Simulation summary

At the r2SCAN+U level, MnTi3Sb2(PO4)6 (P1) shows a 5p-projected electron count per Sb site in the occupied bands of 1.3, an occupied Sb 5p band center relative to the valence band maximum of -6.56 eV, a 3p-projected electron count per P site in the occupied bands of 1.0, an occupied P 3p band center relative to the valence band maximum of -7.55 eV, a 2p-projected electron count per O site in the occupied bands of 4.9 and an occupied O 2p band center relative to the valence band maximum of -5.47 eV.
According to r2SCAN, AgZnGaS3 (Cm) has a 4d-projected electron count per Ag site in the occupied bands of 9.8, an occupied Ag 4d band center relative to the valence band maximum of -3.17 eV, a 3d-projected electron count per Zn site in the occupied bands of 10, an occupied Zn 3d band center relative to the valence band maximum of -6.95 eV, a 4s-projected electron count per Ga site in the occupied bands of 1.0 and an occupied Ga 4s band center relative to the valence band maximum of -8.54 eV.
According to r2SCAN+rVV10, Ba3BAsS7 (Pnma) has a 3p-projected electron count per S site in the occupied bands of 4.9 and an occupied S 3p band center relative to the valence band maximum of -2.02 eV.
According to r2SCAN+U, lanthanum manganite (C2/c) has a 5d-projected electron count per La site in the occupied bands of 1.1, a band center ε_5d − E_F of occupied La states of -4.63 eV, a 4f-projected electron count per La site in the occupied bands of 0.2, a band center ε_4f − E_F of occupied La states of -3.75 eV, a 3d-projected electron count per Mn site in the occupied bands of 4.9 and a band center ε_3d − E_F of occupied Mn states of -4.50 eV.
According to r2SCAN, FrLaNb2O7 (P4/mmm) has a 2p-projected electron count per O site in the occupied bands of 4.9 and an occupied O 2p band center relative to the valence band maximum of -2.32 eV.
At the r2SCAN level, Y5Ir2 (C2/c) shows a 4d-projected electron count per Y site in the occupied bands of 2.0, a band center ε_4d − E_F of occupied Y states of -1.94 eV, a 5d-projected electron count per Ir site in the occupied bands of 8.1 and a band center ε_5d − E_F of occupied Ir states of -2.82 eV.
At the r2SCAN level, α-lead(II) fluoride shows a 6s-projected electron count per Pb site in the occupied bands of 1.9, an occupied Pb 6s band center relative to the valence band maximum of -4.45 eV, a 6p-projected electron count per Pb site in the occupied bands of 0.7, an occupied Pb 6p band center relative to the valence band maximum of -3.37 eV, a 2p-projected electron count per F site in the occupied bands of 5.6 and an occupied F 2p band center relative to the valence band maximum of -2.64 eV.
At the r2SCAN+U level, RbLaMnWO6 (P21) shows a 4p-projected electron count per Rb site in the occupied bands of 5.9, an occupied Rb 4p band center relative to the valence band maximum of -9.93 eV, a 5d-projected electron count per La site in the occupied bands of 1.1, an occupied La 5d band center relative to the valence band maximum of -3.62 eV, a 4f-projected electron count per La site in the occupied bands of 0.2 and an occupied La 4f band center relative to the valence band maximum of -2.59 eV.
According to r2SCAN, Sr2AgSi (P21/m) has a 4d-projected electron count per Ag site in the occupied bands of 9.9, a band center ε_4d − E_F of occupied Ag states of -5.09 eV, a 3p-projected electron count per Si site in the occupied bands of 4.1 and a band center ε_3p − E_F of occupied Si states of -1.54 eV.
At the r2SCAN level, Zr3Ti2Ga3 (P63/mcm) shows a 4p-projected electron count per Ga site in the occupied bands of 2.6 and a band center ε_4p − E_F of occupied Ga states of -1.85 eV.
At the r2SCAN level, TiNb2Si2 (P4/mbm) shows a 3d-projected electron count per Ti site in the occupied bands of 2.8, a band center ε_3d − E_F of occupied Ti states of -1.88 eV, a 4d-projected electron count per Nb site in the occupied bands of 4.5, a band center ε_4d − E_F of occupied Nb states of -2.66 eV, a 3p-projected electron count per Si site in the occupied bands of 2.8 and a band center ε_3p − E_F of occupied Si states of -3.98 eV.
At the r2SCAN+U level, MnCr2Ti3(PO4)6 (P1) shows a 3p-projected electron count per P site in the occupied bands of 1.0, an occupied P 3p band center relative to the valence band maximum of -7.66 eV, a 2p-projected electron count per O site in the occupied bands of 5.0 and an occupied O 2p band center relative to the valence band maximum of -5.45 eV.
According to r2SCAN+U, CoSeO4·H2O (C2/c) has a 2p-projected electron count per O site in the occupied bands of 5.0 and an occupied O 2p band center relative to the valence band maximum of -3.46 eV.
According to r2SCAN, V5NiRu6 (Immm) has a 3d-projected electron count per V site in the occupied bands of 3.8, a band center ε_3d − E_F of occupied V states of -2.86 eV, a 3d-projected electron count per Ni site in the occupied bands of 8.8, a band center ε_3d − E_F of occupied Ni states of -1.82 eV, a 4d-projected electron count per Ru site in the occupied bands of 7.3 and a band center ε_4d − E_F of occupied Ru states of -3.48 eV.
At the r2SCAN level, Sr2Pd4InSi3 (P-4m2) shows a 3p-projected electron count per Si site in the occupied bands of 3.0 and a band center ε_3p − E_F of occupied Si states of -3.05 eV.
At the r2SCAN level, CaNi3As2 (C2/m) shows a 3d-projected electron count per Ni site in the occupied bands of 8.9, a band center ε_3d − E_F of occupied Ni states of -2.05 eV, a 4s-projected electron count per As site in the occupied bands of 1.7, a band center ε_4s − E_F of occupied As states of -12.16 eV, a 4p-projected electron count per As site in the occupied bands of 4.1 and a band center ε_4p − E_F of occupied As states of -4.45 eV.
According to r2SCAN, Ti4ZnGa3 (Fmmm) has a 4p-projected electron count per Ga site in the occupied bands of 2.6 and a band center ε_4p − E_F of occupied Ga states of -3.08 eV.
At the r2SCAN level, Sc5MgCu4 (P4/mmm) shows a 3d-projected electron count per Sc site in the occupied bands of 2.0, a band center ε_3d − E_F of occupied Sc states of -1.74 eV, a 3d-projected electron count per Cu site in the occupied bands of 9.7 and a band center ε_3d − E_F of occupied Cu states of -3.39 eV.
According to r2SCAN+U, AcCr4Am3O12 (Pm) has a 3d-projected electron count per Cr site in the occupied bands of 4.1, an occupied Cr 3d band center relative to the valence band maximum of -3.24 eV, a 6d-projected electron count per Ac site in the occupied bands of 1.1, an occupied Ac 6d band center relative to the valence band maximum of -4.65 eV, a 5f-projected electron count per Ac site in the occupied bands of 0.5 and an occupied Ac 5f band center relative to the valence band maximum of -4.09 eV.
According to r2SCAN, Zr2FeRu (P4/mmm) has a 4d-projected electron count per Zr site in the occupied bands of 3.0, a band center ε_4d − E_F of occupied Zr states of -2.45 eV, a 3d-projected electron count per Fe site in the occupied bands of 6.9, a band center ε_3d − E_F of occupied Fe states of -1.62 eV, a 4d-projected electron count per Ru site in the occupied bands of 7.4 and a band center ε_4d − E_F of occupied Ru states of -2.63 eV.
At the r2SCAN level, Ti3Sb2(PO4)6 (R3) shows a 3d-projected electron count per Ti site in the occupied bands of 1.9, an occupied Ti 3d band center relative to the valence band maximum of -4.26 eV, a 5s-projected electron count per Sb site in the occupied bands of 1.7, an occupied Sb 5s band center relative to the valence band maximum of -6.13 eV, a 5p-projected electron count per Sb site in the occupied bands of 1.4 and an occupied Sb 5p band center relative to the valence band maximum of -4.30 eV.
At the r2SCAN level, Zr4PdCu3 (Cm) shows a 4d-projected electron count per Zr site in the occupied bands of 3.1, a band center ε_4d − E_F of occupied Zr states of -1.91 eV, a 4d-projected electron count per Pd site in the occupied bands of 9.1, a band center ε_4d − E_F of occupied Pd states of -4.22 eV, a 3d-projected electron count per Cu site in the occupied bands of 9.6 and a band center ε_3d − E_F of occupied Cu states of -3.52 eV.
According to r2SCAN, Ag14ZnIn (Amm2) has a 4d-projected electron count per Ag site in the occupied bands of 9.9, a band center ε_4d − E_F of occupied Ag states of -4.88 eV, a 3d-projected electron count per Zn site in the occupied bands of 10, a band center ε_3d − E_F of occupied Zn states of -7.70 eV, a 5s-projected electron count per In site in the occupied bands of 1.4 and a band center ε_5s − E_F of occupied In states of -6.12 eV.
At the r2SCAN level, VRh6Ga5 (Cmmm) shows a 4p-projected electron count per Ga site in the occupied bands of 2.1 and a band center ε_4p − E_F of occupied Ga states of -4.69 eV.